{"compound": "MgLi2B4", "space_group": "R-3m, rhombohedral", "method": "DFT-r2SCAN", "density [g cm⁻³]": 1.76, "atomisation energy per atom [eV per atom]": 4.41, "DOS at the Fermi level [per eV per atom]": 0.196}
{"compound": "ThSb", "space_group": "Fm-3m", "method": "DFT-r2SCAN", "calculated band-gap energy [eV]": 0.00}